We ran PET-OMat-S+D3(BJ) (machine-learned potential) on a nickel atom occupying a palladium lattice site (10-fold site) in a sheet of Pd5SnSe2 (on 1 of 20 sublattice sites) and found that its ΔE_sub is 0.19 eV.

We ran PET-OMAD-S (machine-learned potential) on a tantalum atom occupying a platinum lattice site (site 3 of 3) in Pt3Al in P4/mbm (on 1 of 24 sublattice sites) (remark: doubtful: a label or description may not fit the structure that was computed) and found that its ΔE_sub is -0.92 eV.

When Cd substituting for Al in In3AlAsSb3 in Pmm2 (1 in 4) is calculated with r²SCAN (remark: doubtful), the ΔE_sub is 0.48 eV.

When a tungsten atom occupying a tantalum lattice site (6-fold site) in ZrTa2 in P63/mmc (on 1 of 24 sublattice sites) is calculated with r²SCAN+D3(BJ) (remark: doubtful: it includes the strain energy of another functional's geometry), the ΔE_sub is -0.34 eV.

When V substituting for Zr in Zr2PtGa2 in P4/mbm (1 in 12) is calculated with r²SCAN (remark: doubtful: it includes the strain energy of another functional's geometry), the ΔE_sub is 1.46 eV.

We ran WC on a zinc atom occupying an iron lattice site in Fe2TlSe2 in I4/mmm (on 1 of 10 sublattice sites) (remark: doubtful: it includes the strain energy of another functional's geometry) and found that its ΔE_sub is -0.42 eV.

We ran PET-OMat-S (machine-learned potential) on a potassium atom occupying a lanthanum lattice site in Mg2LaAg in F-43m (on 1 of 8 sublattice sites) and found that its ΔE_sub is 1.65 eV.

When Cu substituting for Pb (site 1 of 2) in Pb2ZrNbO6 in R3m (1 in 8) is calculated with optB88-vdW (remark: doubtful: it includes the strain energy of another functional's geometry), the ΔE_sub is 1.16 eV.

When a lead atom occupying an indium lattice site (site 2 of 2) in Pd12AuIn3 in P4/mmm (on 1 of 6 sublattice sites) is calculated with r²SCAN+SOC (remark: doubtful: it includes the strain energy of another functional's geometry), the ΔE_sub is 0.87 eV.

We ran GGA-PBEsol on Mo substituting for Ta (12-fold site) in Ta3B4 in Immm (1 in 15) and found that its ΔE_sub is 1.22 eV.

When a sulfur atom occupying an oxygen lattice site in Ba2SrRuO6 in R-3 (on 1 of 18 sublattice sites) is calculated with r²SCAN (remark: not the ground state; doubtful: it includes the strain energy of another functional's geometry), the ΔE_sub is 2.36 eV.

When La substituting for Sr (9-fold site) in SrGe2 in Pnma (1 in 8) is calculated with r²SCAN (remark: doubtful), the ΔE_sub is -0.08 eV.

We ran PET-MAD-S 1.6 (machine-learned potential) on a barium atom occupying a calcium lattice site in CaNi3Al2 in P6/mmm (on 1 of 6 sublattice sites) and found that its ΔE_sub is 1.18 eV.

We ran GGA-PBEsol on a manganese atom occupying a chromium lattice site in L12 CrNi3 (on 1 of 8 sublattice sites) and found that its ΔE_sub is -0.44 eV.

When Pb substituting for Cr (14-fold site) in Cr in Pm-3n (1 in 32) is calculated with rev-vdW-DF2 (remark: doubtful: it includes the strain energy of another functional's geometry), the ΔE_sub is 3.38 eV.

We ran HSE06 on S substituting for Te (next to 3 Ge and 3 Sb) in GeSb2Se2Te2 in Cm (1 in 12) (remark: doubtful: it includes the strain energy of another functional's geometry) and found that its ΔE_sub is 0.01 eV.